First-principles data

At the r²SCAN+rVV10 level, NaCl-type AlN with In substituting 8.33% of the cations (zero stress, one Al$_{44}$In$_{4}$N$_{48}$ special quasirandom structure (SQS)) shows a cell volume normalised by the number of cation sites of 17.22 Å³.
At the HISS level, oxygen vacancy (V_O) close to the interface between amorphous Al$_{2}$O$_{3}$ and amorphous InGaZnO$_{4}$ (2.0 Å into the amorphous Al2O3 from interface 1, total charge +1, reaction: H in the O vacancy → the vacancy + H on a nearby anion) (remark: one path at one site in one model; the products have a lower arrangement; not checked against measurements) shows a back-reaction barrier, E$_{b}$,rev of 1.08 eV and an E$_{FS}$ − E$_{IS}$ of 1.49 eV.
At the harmonic transition-state theory on rev-vdW-DF2 level, the reaction MoO2(NH)Br2* → MoO2Br2* + NH* on Mo/N-terminated β-Mo2N(001) (remark: this method missed its lab check on barriers) shows a log10 k$_{fwd}$ (s⁻¹) at 200 °C of -0.3, a log10 k$_{fwd}$ (s⁻¹) at 300 °C of 2.1, a log10 k$_{fwd}$ (s⁻¹) at 400 °C of 3.8 and a common logarithm of the rate constant of the back reaction in s⁻¹ per site, at 300 °C and unit coverages of -9.7.
According to transition-state theory on r²SCAN+rVV10 (no better than guessing on published processes), the initial uptake of methoxo(methyl)bis(methylcyclopentadienyl)hafnium after the inhibitor butanal (100 Pa; a layer with a one-molecule gap in each cell wherever it stays) on bare W(110) surface relative to amorphous SiO$_{2}$ with 4.1 OH nm⁻² (at 10 Pa precursor) (remark: this method missed its lab check on sticking probabilities; first steps on ideal surfaces, not a film's selectivity; one patch of a glass that a learned potential made; the reference surface relaxed to a lower form; the slab has a lower form; this approach missed its lab check on selectivity; uptake on W(110) may be too high) has a log10 of the ratio of the uptake rate on W(110) to that on SiO$_{2}$ at 150 °C of -7.0, a log10 of the ratio of the uptake rate on W(110) to that on SiO$_{2}$ at 250 °C of -6.5 and a log10 of the ratio of the uptake rate on W(110) to that on SiO$_{2}$ at 350 °C of -5.5.